formula	symmetry	functional	result
V4S9Br4	P4/nmm	r²SCAN+rVV10	mean Bader basin volume V_Bader of V 9.2 Å³; mean Bader basin volume V_Bader of S 24.9 Å³; mean Bader basin volume V_Bader of Br 33.3 Å³
La3Ag2In2	C2/m, No. 12	r²SCAN	bare intraband plasma frequency ħω_p 2.22 eV; smallest principal Drude plasma energy ħω_p 1.88 eV; energy of the lowest plasmon mode 11.03 eV; −Re(ε)/Im(ε) at a wavelength of 633 nm 0.34; opaque-surface solar absorptance α_sol 43 %; fraction of daylight transmitted by a 10-nm-thick film 34 %
Ba2MgAu4In3	P-4m2, No. 115	r²SCAN	ρλ product along the least favorable axis 20.2 ×10⁻¹⁶ Ω m²
Sr5Ga6O14	P21/c	r²SCAN	n(Ga 4s) per atom summed over filled states 0.5; mean energy of the filled gallium 4s states measured from the valence band edge -4.98 eV; n(Ga 4p) per atom summed over filled states 0.8; mean energy of the filled gallium 4p states measured from the valence band edge -2.77 eV; n(O 2p) per atom summed over filled states 5.1; mean energy of the filled oxygen 2p states measured from the valence band edge -1.61 eV
CsNbV2O8	P2_1/m, No. 11	r²SCAN	mean Bader basin volume V_Bader of Cs 36.6 Å³; mean Bader basin volume V_Bader of Nb 8.9 Å³; mean Bader basin volume V_Bader of V 7.8 Å³; mean Bader basin volume V_Bader of O 17.4 Å³
BaAcAgS3	Cmcm, No. 63	r²SCAN+rVV10 shifted to the HSE06 gap	photon energy hν at the 1 per micron onset of direct absorption 3.35 eV; calculated excess of the optical onset over the energy gap 0.48 eV; photon energy hν at the 10 per micron onset of direct absorption 3.81 eV; α_direct at λ = 589 nm 0.00 per μm; ideal solar cell efficiency for a 0.5 μm thick absorber with direct absorption only 1.9 %
LiCl5	Cm, No. 8	r²SCAN+rVV10	d_NN(Cl–Cl) 2.01 angstrom; minimum Li–Cl interatomic distance 2.30 angstrom
ordered MoTe1.5Se0.5	P3m1, No. 156	HSE06	calculated minimum direct band gap 1.14 eV; calculated band-gap energy (incl. SOC) 0.94 eV; calculated smallest direct gap including spin–orbit coupling (SOC) 0.94 eV